DFT results

| crystal | case | method | remark | (+1/0) charge transition level above the VBM of 4H-SiC [eV] |
|---|---|---|---|---|
| threefold-coordinated C atom with one dangling bond and three Si neighbours, near the interface between SiO$_2$ and 4H-SiC(11$\bar{2}$0) | depth 0.9 Å in 4H-SiC, interface 2 | TASK | one site in one model; one charge is only metastable; the same calculation in HSE06 failed its lab check | -0.24 |